Computed values

Within r2SCAN, Ag2Nb2N3F3 in C2 is found to have a formation energy of -1.42 eV per atom.
CoNi2Si4Ge2 in Imm2 was studied in MACE-MPA-0 (machine-learned potential), where its formation energy equals -0.31 eV per atom.
Within PBEsol, lanthanum yttrium oxide in P3m1 is found to have a formation energy of -3.53 eV per atom.
ordered Ga0.5Al0.5P in R3m was studied in PBE (remark: doubtful: it includes the strain energy of another functional's geometry), where its formation energy equals -0.55 eV per atom.
Within SevenNet-0+D3(BJ) (machine-learned potential), BiSbTe3 in P2/m is found to have a formation energy of -0.20 eV per atom.
Within LDA, PbSnSTe in R3m is found to have a formation energy of -0.41 eV per atom.
Within PBE+D3(BJ), In5PAs3Sb in R3m (remark: doubtful: it includes the strain energy of another functional's geometry) is found to have a formation energy of -0.11 eV per atom.
Within SCAN, β-GaSe in P63/mmc (remark: doubtful: it includes the strain energy of another functional's geometry) is found to have a formation energy of -0.63 eV per atom. In experiments on GaSe (phase not stated), the formation enthalpy is -38 kcal/mol (298 K).